LaKO2 (No. 194), point defect V_K[0], 32-atom supercell by AM05 -> net spin magnetisation per cell 0.964 Bohr magnetons, highest spin moment of any atom 0.075 Bohr magnetons
TaNbO5 (C2), N substituting for O (site 2 of 6), 5% N by r²SCAN -> net spin magnetisation per cell 0.999 Bohr magnetons
VTiO3 (No. 155), point defect Ti_V[0], 40-atom supercell by LDA -> net spin magnetisation per cell 1 Bohr magnetons, highest spin moment of any atom 1.990 Bohr magnetons
ScFrSe2 (No. 194), point defect Ra_Fr, 1 of 8 replaced by r²SCAN+rVV10 (remark: doubtful) -> net spin magnetisation per cell 0.333 Bohr magnetons, highest spin moment of any atom 0.029 Bohr magnetons
LaHCl2 (No. 160), point defect V_H[0], 28-atom supercell by rVV10 -> net spin magnetisation per cell 1 Bohr magnetons, highest spin moment of any atom 0.084 Bohr magnetons
ordered RbCl0.75Br0.25 (No. 139), point defect Te_Cl (site 1 of 2), 1 of 15 replaced by GGA-PBEsol -> net spin magnetisation per cell 1 Bohr magnetons, highest spin moment of any atom 0.708 Bohr magnetons
ZnCu2GeS2Se2 (No. 42), point defect Cu_S[0], 40-atom supercell by r²SCAN+D3(BJ)-ATM -> net spin magnetisation per cell 1 Bohr magnetons, highest spin moment of any atom 0.131 Bohr magnetons
Al2CoS4 (No. 141), point defect Ge_Al, 1 of 8 replaced by GGA-PBEsol (remark: not the ground state) -> net spin magnetisation per cell 11 Bohr magnetons, highest spin moment of any atom 2.061 Bohr magnetons
Fe4TaSc (No. 216), point defect Hf_Ta, 1 of 4 replaced by r²SCAN (remark: doubtful) -> net spin magnetisation per cell 29.16 Bohr magnetons
Eu3B2O6 (R-3c), Si substituting for B, 1 in 8 by r²SCAN -> net spin magnetisation per cell 83 Bohr magnetons, highest spin moment of any atom 6.765 Bohr magnetons
AsP3, Te substituting for As in a sheet, 1 in 12 by GGA-PBEsol -> net spin magnetisation per cell 1 Bohr magnetons, highest spin moment of any atom 0.260 Bohr magnetons
hafnium tungstate (HfW2O8) (No. 164), point defect Ta_W, 1 of 6 replaced by PBEsol+SOC -> net spin magnetisation per cell 0.998 Bohr magnetons, highest spin moment of any atom 0.473 Bohr magnetons, maximum absolute local orbital moment 0.184 Bohr magnetons
K2HTiF7 (No. 11), point defect Bi_Ti, 1 of 4 replaced by r²SCAN -> net spin magnetisation per cell 1 Bohr magnetons, highest spin moment of any atom 0.173 Bohr magnetons
plattnerite (lead(IV) oxide), point defect Mg_Pb, Mg doping level: 12.5% by AM05 (remark: doubtful: a missing or small moment may come from starting with too little spin, or none) -> net spin magnetisation per cell 0.000 Bohr magnetons, highest spin moment of any atom 0.000 Bohr magnetons
Al6As5Sb (No. 21), point defect V_As[0] (site 2 of 3), 24-atom supercell by r²SCAN+D4 (remark: doubtful: the moment doesn't fit the electron count, so bands are partly filled on this k-mesh) -> net spin magnetisation per cell 0.778 Bohr magnetons, highest spin moment of any atom 0.086 Bohr magnetons
MnTeMoO6, neutral Mo vacancy in a sheet, 36-atom cell by GGA-PBEsol -> net spin magnetisation per cell 20 Bohr magnetons, highest spin moment of any atom 4.052 Bohr magnetons
Ti4Pb3SrO12 (No. 38), point defect In_Pb (site 1 of 3), 1 of 6 replaced by AM05 -> net spin magnetisation per cell 0.999 Bohr magnetons, highest spin moment of any atom 0.397 Bohr magnetons
MoTe2, Al substituting for Mo in a sheet, 1 in 12 by GGA-PBEsol -> net spin magnetisation per cell 1 Bohr magnetons, highest spin moment of any atom 0.106 Bohr magnetons
ScSCl (Pmmn), Sn substituting for Sc, 1 in 8 by r²SCAN -> net spin magnetisation per cell 0.996 Bohr magnetons, highest spin moment of any atom 0.269 Bohr magnetons
GaNbF6 (No. 149), point defect Ga_i[0], 24-atom supercell by GGA-PBEsol -> net spin magnetisation per cell 1 Bohr magnetons
calcium tungsten oxide (CaWO4) (No. 15), point defect Ti_W, 1 of 4 replaced by TASK -> net spin magnetisation per cell 2 Bohr magnetons, highest spin moment of any atom 0.660 Bohr magnetons
manganese(II) fluorosulfate (MnS2O6F2) (No. 147), point defect Mn_S[0], 33-atom supercell by r²SCAN -> net spin magnetisation per cell 16 Bohr magnetons, highest spin moment of any atom 4.039 Bohr magnetons
V2AgNaO4F4 (No. 13), point defect Mo_V, 1 of 8 replaced by GGA-PBEsol -> net spin magnetisation per cell 1 Bohr magnetons, highest spin moment of any atom 0.553 Bohr magnetons
Bi2RuLiO6 (No. 14), point defect V_O[0] (4-fold site), 40-atom supercell by vdW-DF-cx (remark: not the ground state; doubtful: the moment doesn't fit the electron count, so bands are partly filled on this k-mesh) -> net spin magnetisation per cell 8.203 Bohr magnetons, highest spin moment of any atom 1.549 Bohr magnetons